GGA-PBEsol run on Ta3Nb3C2N4 in Pmm2, 1:1 superlattice finished: mean distance from Ta to its 6 nearest neighbours = 2.220 Å
r2SCAN meta-GGA run on TiAl3-type NbGa3 finished: density of states within about 0.4 eV of the Fermi level = 0.166 states/eV per atom
TPSS run on TiZrN2 in P-6m2 finished: calculated band gap = 0.00 eV
GGA-PBE run on KLaHf2O6 in Pmm2 (remark: doubtful) finished: hole mass (harmonic mean over directions) = 1.826 m_e